DFT results

r2SCAN+rVV10 predicts that orthorhombic K₂Cu₂Cl₅ (Ima2) has a formation energy of -1.45 eV per atom.